Crystal; Space group; Theory; E_f [eV/atom]
Ti8Ni3Pd; P4/mmm; DFT (r2SCAN); -0.3
CaSn3O(PO4)3; P2_1/m; DFT (r2SCAN); -2.2